Simulation summary

Q: What does r2SCAN molecular dynamics give for the recoil ejection of OH from the surface of initially bare amorphous HfO2, then modified (added HF: 2.5 per nm²) (kick along the outward normal to the group OH as a whole, which has 3 O-Hf bonds to the surface and whose O lies 1.76 Å below the highest atom, 1.19 nm² cell at 0 K, one trajectory after a recoil of 8.592 eV) (remark: a learned potential made the glass)?
A: The kinetic energy of the OH along the normal (at 62.18 fs) is 1.22 eV and the kinetic energy of the OH along the normal (at 76.51 fs) is 1.04 eV.